Calculated properties

LDA predicts that an ultrathin sheet of GeS (germanium monosulfide) has an electron affinity of 3.5 eV.
PBEsol predicts that ZnGeAs<sub>2</sub> (zinc germanium arsenide) [No. 160] has a density of states within about 0.4 eV of the Fermi level of 0.178 states/eV per atom.
r2SCAN predicts that tin-site gallium in SnGe<sub>4</sub>C [No. 156] (on 1 of 4 sublattice sites) has a density of states within about 0.4 eV of the Fermi level of 0.145 states/eV per atom.
LDA predicts that CuO (cupric oxide) [No. 131] has a lattice constant a of 2.860 Å, a lattice constant c of 5.057 Å, a density of 6.387 g/cm³, a mean distance to the nearest neighbour of 1.909 Å and a shortest distance between two atoms of 1.909 Å. Measurements on CuO (tenorite, C2/c) find a density of 6.45 g/cm³.
revPBE gives ordered Sn<sub>0.25</sub>Si<sub>0.25</sub>Ge<sub>0.5</sub> [No. 115] a volume of 27 Å³ per atom.
PBE gives the (111) face of Mn (manganese) [No. 225] (d<sub>slab</sub> = 6.1 Å) (remark: doubtful) a mean distance to the nearest neighbour of 2.420 Å, a distance between the film's outermost nuclei of 3.903 Å and a shortest distance between two atoms of 2.420 Å.
optB88-vdW gives an ultrathin sheet of Ge<sub>2</sub>BiSb<sub>3</sub>Te<sub>8</sub> [No. 8] (2 monolayers) (remark: doubtful) an ionization potential of 4.3 eV.
PBEsol predicts that neutral oxygen in an interstitial position in fcc iridium [No. 225] (cell size N<sub>atoms</sub> = 27) has a density of states within about 0.4 eV of the Fermi level of 0.957 states/eV per atom.
r²SCAN+rVV10 predicts that the (100) surface of MgZn4S5 [I-4] (8.6 Å film) (remark: doubtful: it includes the strain energy of another functional's geometry) has a surface energy of 1.2 J/m².
MS2 gives ordered Ga<sub>0.75</sub>Al<sub>0.25</sub>P<sub>0.5</sub>As<sub>0.5</sub>(010) [No. 8] (d<sub>slab</sub> = 8.0 Å) an ionization potential of 5.5 eV.
LDA gives a (10-10) film of GaN (about 8 Å thick, with Al for the outermost Ga) a computed smallest direct gap of 1.906 eV.
LDA predicts that the (11-20) surface of In5P4As [R3m] (8.5 Å film) has an electron affinity of 4.2 eV.